fluorine-on-oxygen substitutional defect in amorphous indium-gallium-zinc oxide (In:Ga:Zn molar ratio of 1:1:4), on a fourfold-coordinated O site with Zn (1.91, 1.95, 1.96 Å) and In (2.18 Å) neighbors in the pristine host
functional: HSE06
remark: a learned potential made the glass; not checked against measurements; one site in one model
reaction energy of filling the O vacancy (negative if favourable) (from ½F2, charge 0 when empty and +1 when filled, Fermi level at the conduction band minimum): -4.46 eV
reaction energy of filling the O vacancy (negative if favourable) (from ½F2, charge +2 when empty and +1 when filled, Fermi level at the conduction band minimum): -4.75 eV

*Ru(C2H5) → *Ru(CH3CH) + *H over Ru(10-11)
functional: r2SCAN+rVV10//rev-vdW-DF2
remark: this method puts whole depositions too far uphill
reaction energy (each species adsorbed separately): -0.28 eV

reaction Ir(EtCp)(cod)* → Ir(cod)* + (EtCp)* on Ir(211), cod: 1,5-cyclooctadiene
functional: rev-vdW-DF2
remark: this method puts whole depositions too far uphill
reaction energy (each species adsorbed separately): -1.68 eV

the aqueous cleavage of the Si-N bond of Si(OH)3-NH2 (a cluster model of silicon nitride) by acetic acid, 3 further explicit waters, etchant at 1 mol/L, associative path
functional: ωB97M-V/C-PCM//B3LYP-D4
remark: this method missed its lab check
Gibbs energy of the reactant complex relative to the separated reactants (25 °C): 13.4 kJ/mol
Gibbs energy of the first transition state relative to the separated reactants (Si-O forms, 25 °C): 19.5 kJ/mol
Gibbs energy of the intermediate relative to the separated reactants (adduct, 25 °C): -7.5 kJ/mol
Gibbs energy of the second transition state relative to the separated reactants (Si-N breaks, 25 °C): 11.0 kJ/mol
Gibbs energy of the product complex relative to the separated reactants (25 °C): -10.4 kJ/mol

CH* + O* → OH* + C* on the W(110) surface
functional: r2SCAN+rVV10//rev-vdW-DF2
remark: the same calculation in rev-vdW-DF2 missed its lab check
activation barrier from the separately adsorbed reactants: 2.40 eV

near-interface Ga dangling bond with three N back-bonds at Al2SiO5/GaN(0001), 0.9 Å into the GaN from interface 1, the Ga face, (0001), of GaN against Al2SiO5, total charge 0, reaction: Ga• + H2 → Ga-H + H
functional: RPBE
remark: one path at one site in one model; the released atom ends up bonded, not free; not checked against measurements
forward barrier: 0.67 eV

baddeleyite-type hafnia, Ru on the Hf site (Ru_{Hf}), spin magnetic moments of 0 and 1 μB in charge states -2 and -3, respectively
functional: DD-r2SCAN
remark: a lower electronic state was found; one charge is never the lowest (negative U); from an extrapolated curve; such values missed their lab check
relaxation energy (charge -3, from the geometry of charge -2): 2.01 eV

self-trapped holes (a peroxide at charge +2) in amorphous In-Ga-Zn oxide (In:Ga:Zn = 2:1:3), on atoms within a few Å of an O site at the top of the valence band, originally bonded to Zn at 1.89 Å, Zn at 1.92 Å, Zn at 1.96 Å, In at 2.11 Å, Fermi level at the conduction band minimum, against the perfect film
functional: r2SCAN
remark: a learned potential made the glass; not checked against measurements, and a related check on crystals missed; a single hole may be bound too weakly; one site in one model; the holes would rather be in the valence band
formation energy (charge +1): 1.22 eV